Simulation summary

Calculations on K diffusing interstitially in theta-aluminium oxide in C2/m (path: the lowest for long-range travel along one line, charge +1) with r2SCAN (remark: a rival form or path lies close; not checked against measurements) yield a migration barrier at a hydrostatic volume change of -1.5% of 0.790 eV, a migration barrier at a hydrostatic volume change of +1.5% of 0.709 eV, a migration barrier at -2% biaxial strain in the (001) plane of 1.543 eV, a migration barrier at +2% biaxial strain in the (001) plane of 0.087 eV, a migration barrier at -1% strain under uniaxial stress along [100] of 0.872 eV and a migration barrier at +1% strain under uniaxial stress along [100] of 0.621 eV.
Calculations on Co migration by the vacancy mechanism in Ni in Fm-3m (path: the lowest for long-range travel, on Ni's site, paired with a vacancy of Ni) with RPBE (remark: a rival form or path lies close; this method missed its lab check) yield a migration barrier at a hydrostatic volume change of -1.5% of 1.110 eV, a migration barrier at a hydrostatic volume change of +1.5% of 1.043 eV, a migration barrier at -2% biaxial strain in the (111) plane in the most favourable orientation of 1.124 eV, a migration barrier at +2% biaxial strain in the (111) plane in the most favourable orientation of 1.001 eV, a migration barrier at -1% strain under uniaxial stress along [100] in the most favourable orientation of 1.045 eV and a migration barrier at +1% strain under uniaxial stress along [100] in the most favourable orientation of 1.000 eV.